Calculated properties

Formula; Space group; System; Method; Remark; V/N [Å³ per atom]
Y₄MgAg; P4/mmm; -; DFT-PBEsol; -; 27.0
Mn3FeAl4; P4/mmm; -1.5% biaxial strain in the (110) plane; DFT-r2SCAN; doubtful: it relaxed to a cell whose proportions differ from the given one's by over 8%; 12.6